Computed values

* BiSbSeTe$_2$ [Cm, no. 8], (010) surface, 4.3 Å thin film: DFT-PBEsol average nearest-neighbor distance 2.708 Å, extent of the slab's atomic coordinates along the surface normal 4.456 Å, separation of the closest pair of atoms 2.602 Å
* Ga3AlO6 [Cm], S substituting for O (site 2 of 6), 1 in 18: DFT-r2SCAN (remark: doubtful: it includes the strain energy of another functional's geometry) substitutional energy 4.6 eV